Simulation summary

Task: estimate the HSE06 at r2SCAN's lattice result for the As_Te-H_i complex in CdTe (cadmium telluride) (q = 0, C3v).
Answer: bond length H-As (at the defect, 64-site cell, one k-point) 1.532 Å